EuPdNiAs2 [P4/nmm], at the lattice parameters of EuPdPtAs2 by WC => magnetic moment 1.37 μB per atom
PdCoB2 [I-4m2] by LDA => volume 8.7 Å³ per atom
Sr2HfSnO6 [Fm-3m] by PBE => formation energy -2.77 eV per atom
ScBN2 [Amm2] by rev-vdW-DF2 => density of states within about 0.4 eV of the Fermi level 0.102 states/eV per atom
Ba2AgSb [Fm-3m], +1% biaxial strain in the (110) plane by PBE => energy relative to the unstrained cell 1.159 meV/atom, mean in-plane stress, positive in tension 0.543 GPa
RbLaS2 [R-3m], -2.4% biaxial strain in the (10-10) plane by PET-OMAD-S (machine-learned potential) => energy relative to the unstrained cell 6.910 meV/atom, mean in-plane stress, positive in tension -1.620 GPa
ZrSnS2Se2, two-dimensional structure, -1.2% equibiaxial in-plane strain by PBE => work function 5.85 eV
W2CrO9 [Cmmm] by MACE-MPA-0 (machine-learned potential) => volume 14.9 Å³ per atom